Formula & Symmetry & Theory & Result \\
\hline
orthorhombic Y$_{5}$Ru$_{2}$Te$_{2}$ & Cmce, no. 64 & r2SCAN+rVV10 & CIELAB lightness L* 73; CIELAB a* -1; b* (CIELAB color) 2; chroma (C*$_{ab}$) 2 \\
cubic Cs$_{2}$SrGeCl$_{6}$ & Fm-3m, no. 225 & HSE06 & calculated band gap 4.66 eV \\
AsBr5Cl6 & P-1 & r2SCAN+rVV10 & arsenic electric field gradient (V$_{zz}$) 8.54 ×10²¹ V/m²; EFG asymmetry parameter η at the As site 0.22; absolute value of the nuclear quadrupole coupling constant of arsenic 64.2 MHz; highest pure quadrupole resonance frequency of arsenic 32.4 MHz \\
monoclinic Sr$_{2}$In$_{5}$Sn$_{4}$ & C2/m, no. 12 & r2SCAN & plasma frequency 3.91 eV; RMS Fermi velocity 6.76 ×10⁵ m/s; ρ$_{0}$ × λ 23.1 ×10⁻¹⁶ Ω m²; ω$_{p}$,min 3.12 eV; largest principal plasma frequency 4.70 eV; figure of merit ρλ along the optimal transport axis 17.7 ×10⁻¹⁶ Ω m² \\
tetragonal VFe$_{3}$Ni$_{4}$ & I4/mmm, no. 139 & r2SCAN & formation enthalpy -0.12 eV atom⁻¹ \\
triclinic C$_{14}$H$_{15}$N$_{3}$O$_{5}$S$_{2}$ & P1, no. 1 & r2SCAN+SOC & spin-orbit-induced spin splitting in the valence band 0.00 meV; spin-orbit-induced spin splitting in the conduction band 0.00 meV \\
orthorhombic WCoP & Pnma, no. 62 & r2SCAN & G-modulus 128 GPa; Young's modulus 335 GPa; Poisson's ratio 0.31; volumetric mass density 12.7 g/cm³; bulk modulus of elasticity 289 GPa; universal anisotropy factor A$_{U}$ 0.23 \\
cubic La$_{4}$Te$_{3}$ & I-43d, no. 220 & r2SCAN+rVV10 & volume-normalized absorption cross section of a small nanosphere in water (400–700 nm) 32 μm²/μm³; volume-normalized absorption cross section of a small nanosphere in water (700–1350 nm) 5.7 μm²/μm³ \\